1. La2Np3O8Se (P-3m1): r2SCAN+U bulk modulus 150 GPa
2. barium strontium tin sulfide (BaSr2SnS4) (Cm): r2SCAN+rVV10 bulk modulus 43 GPa
3. TaV5C4 (C2/m): r²SCAN bulk modulus 244 GPa
4. intermetallic TiW3Re2 (P-3m1): r²SCAN bulk modulus 307 GPa